Simulation summary

Task: estimate the DFT (r2SCAN) result for trigonal NbTiLaO6 (P-31c, trigonal).
Answer: La 5d electron count per atom (filled states) 1.0, centre of gravity of the occupied La 5d states with respect to the top of the valence band -2.58 eV, La 4f electron count per atom (filled states) 0.2, centre of gravity of the occupied La 4f states with respect to the top of the valence band -1.48 eV, Ti 3d electron count per atom (filled states) 1.9 and centre of gravity of the occupied Ti 3d states with respect to the top of the valence band -2.87 eV

Q: What does DFT (r2SCAN) give for orthorhombic Ga2ZnO4 (Imma, orthorhombic)?
A: The Zn 3d electron count per atom (filled states) is 9.9, the centre of gravity of the occupied Zn 3d states with respect to the top of the valence band is -4.22 eV, the Ga 4s electron count per atom (filled states) is 0.5, the centre of gravity of the occupied Ga 4s states with respect to the top of the valence band is -6.32 eV, the Ga 4p electron count per atom (filled states) is 0.7 and the centre of gravity of the occupied Ga 4p states with respect to the top of the valence band is -4.27 eV.